At the r²SCAN level, In₅Ga₃N₈ (Cm) shows a mean distance from Ga to its 4 nearest neighbours of 1.986 Å.
According to r²SCAN, In₂Al₂GaP₄As (Imm2) has a mean distance from Ga to its 4 nearest neighbours of 2.406 Å.